Q: What does DFT-PBEsol give for atomic O_ads on the (111) face of Rh (space group Fm-3m) (O adsorbed at the close-packed B step (triangular microfacet) of unreconstructed stepped (332) with 12.3 Å wide terraces, coordinated to 1 edge Rh, one adsorbate every 8.0 Å along the step) (remark: not checked against measurements; on a coarse k-mesh; may be a saddle)?
A: The site energy referenced to the most favourable position at the step is 1.13 eV.

Task: estimate the DFT-PBEsol result for adsorbed atomic F on the (0001) surface of Ru (space group P63/mmc) (unreconstructed, with the B step (close-packed, with a triangular microfacet), on the vicinal (01-19) surface with terraces 10.5 Å wide on average, between A and B steps in turn, one F per 8.1 Å of step, with F at the step, bonded to 1 Ru of the step's edge) (remark: not checked against measurements; on a coarse k-mesh; may be a saddle).
Answer: site energy referenced to the most favourable position at the step 0.23 eV

Q: What does DFT-PBEsol give for atomic O_ads on the (111) face of Cu (space group Fm-3m) (non-reconstructed (332) vicinal, 11.7 Å terraces between close-packed type-B steps with triangular microfacets, O binding to 1 Cu on the step edge, 1 in the terrace and 2 at the step bottom, O–O spacing 7.6 Å along the step) (remark: not checked against measurements; on a coarse k-mesh; may be a saddle)?
A: The site energy referenced to the most favourable position at the step is 0.43 eV.

Q: What does DFT-PBEsol give for adsorbed atomic O on the (111) surface of Ni (space group Fm-3m) (unreconstructed, with the A step (close-packed, with a square microfacet), on the vicinal (557) surface with terraces 12.0 Å wide, one O per 7.3 Å of step, with O at the step, bonded to 2 Ni of the step's edge and 2 Ni of the step's foot) (remark: not checked against measurements; on a coarse k-mesh; may be a saddle)?
A: The site energy referenced to the most favourable position at the step is 0.29 eV.